Computed values

InGaPAs [P3m1, No. 156] (-2.4% biaxial strain in the (0001) plane) was studied in LDA, where its calculated band gap equals 0.00 eV.